{"compound": "Sr4Au5Zn2", "space_group": "P2/m", "method": "r2SCAN", "real dielectric function ε1(633 nm)": -6.7, "optical dielectric constant (imaginary part, 633 nm)": 10}